Simulation summary

In3GaSe4 (space group Pm-3m) | GAM | density of states within about 0.4 eV of the Fermi energy 0.484 states/eV per atom | highest phonon frequency at q = 0 for the cell used in the calculation 108.0 cm⁻¹
hexagonal Ti4SiC2S (space group P-6m2) | DFT-LDA | density of states within about 0.2 eV of the Fermi energy 0.367 states/eV per atom